DFT results

* Y4CuAl (space group C2/c, no. 15): r²SCAN average Y Bader charge 1.13 e, average Cu Bader charge -2.07 e, average Al Bader charge -2.45 e
* K3La2PaSe6 (space group C2/m, no. 12): r2SCAN+rVV10 average K Bader charge 0.80 e, average La Bader charge 1.79 e, average Pa Bader charge 2.01 e, average Se Bader charge -1.33 e
* SrMgInGe2 (space group I-4m2): r²SCAN average Sr Bader charge 1.40 e, average Mg Bader charge 1.54 e, average In Bader charge -0.25 e, average Ge Bader charge -1.34 e
* HfSnS4 (space group P2/m, no. 10): r2SCAN+rVV10 average Hf Bader charge 2.27 e, average Sn Bader charge 1.70 e, average S Bader charge -0.99 e
* Li3YSc2Te6 (space group C2/m, no. 12): r2SCAN+rVV10 average Li Bader charge 0.90 e, average Y Bader charge 1.85 e, average Sc Bader charge 1.71 e, average Te Bader charge -1.33 e
* Hf6PtIn2 (space group P-62m): r²SCAN average Hf Bader charge 0.95 e, average Pt Bader charge -2.66 e, average In Bader charge -1.51 e
* SrPd2Al10 (space group Cmcm): r²SCAN average Sr Bader charge 1.24 e, average Pd Bader charge -2.81 e, average Al Bader charge 0.44 e
* WCo3 (space group I4/mmm): r²SCAN average W Bader charge 0.68 e, average Co Bader charge -0.23 e
* Cs2Ag2UTe4 (space group C2/m, no. 12): r2SCAN+rVV10 average Cs Bader charge 0.76 e, average Ag Bader charge 0.10 e, average U Bader charge 1.79 e, average Te Bader charge -0.87 e
* Y6Si2Te3Se (space group C2/m, no. 12): r2SCAN+rVV10 average Y Bader charge 1.71 e, average Si Bader charge -2.20 e, average Te Bader charge -1.43 e, average Se Bader charge -1.57 e
* Na3TlY2O6 (space group C2/m, no. 12): r²SCAN average Na Bader charge 0.87 e, average Tl Bader charge 1.44 e, average Y Bader charge 2.17 e, average O Bader charge -1.40 e
* Sr3Ti2MoO9 (space group C2/m, no. 12): r2SCAN+U average Sr Bader charge 1.64 e, average Ti Bader charge 2.37 e, average Mo Bader charge 2.37 e, average O Bader charge -1.34 e
* MgZr2Nb (space group P4/mmm, no. 123): r²SCAN average Mg Bader charge 0.81 e, average Zr Bader charge 0.23 e, average Nb Bader charge -1.28 e
* K3Ca2BiO6 (space group C2/m, no. 12): r²SCAN average K Bader charge 0.82 e, average Ca Bader charge 1.56 e, average Bi Bader charge 2.45 e, average O Bader charge -1.34 e
* La6Ni3Zn (space group P2_1/m, no. 11): r²SCAN average La Bader charge 0.92 e, average Ni Bader charge -1.42 e, average Zn Bader charge -1.28 e
* C14H14I2N2O2Pt (space group P2_1/c, no. 14): r2SCAN+rVV10 average N Bader charge -1.28 e, average H Bader charge 0.09 e, average Pt Bader charge 0.42 e, average C Bader charge 0.28 e, average O Bader charge -1.19 e, average I Bader charge -0.34 e